| Crystal | Space group | Theory | Frequency of the lowest Γ-point optical mode (negative values denote imaginary frequencies) [cm^-1] |
|---|---|---|---|
| Pt₄Ag₃Sn | I4/mmm | PBEsol | 74.72 |
| KLiTlBi | R3m | r2SCAN | 68.46 |